Simulation summary

With harmonic transition-state theory on RPBE//rev-vdW-DF2, we obtain for H transfer from adsorbed Mo(N(CH₃)₂)4 to the surface to form Mo(CH₃NCH₂)(N(CH₃)₂)3* + H* on Mo(321) already covered with 10.8 O atoms/nm² (cell cross-section 1.67 nm^2) (remark: the layer rearranges into a higher form than its reference, and a lower one may exist; may be too fast, as any rise to the separated fragments isn't counted) a log10(k_f/s⁻¹) at 200 °C of 6.5, a log10(k_f/s⁻¹) at 300 °C of 7.6, a log10(k_f/s⁻¹) at 400 °C of 8.4 and a common logarithm of the reaction probability per surface collision from the gas phase at 300 °C, layer blocking not included of -17.0.
Calculations on Ir(CH₂CHCH₂)(CO)₃(ads) → Ir(CH₂CCH₂)(CO)₃(ads) + H(ads) on Ir(111) at a CH₂CHCH₂ precoverage of 3.1 nm⁻² (cell cross-section 1.61 nm^2) with harmonic transition-state theory on rev-vdW-DF2 (remark: this method missed its lab check on clean surfaces' barriers; a bond is so stretched that an adsorbate may be little more than its pieces; a ligand is bound by another atom than usual; the barrier may be far too high, as the path may not begin at the reactant's lowest pose; may be too fast, as any rise to the separated fragments isn't counted) yield a log10(k_f/s⁻¹) at 200 °C of 9.5, a log10(k_f/s⁻¹) at 300 °C of 10.2 and a log10(k_f/s⁻¹) at 400 °C of 10.6.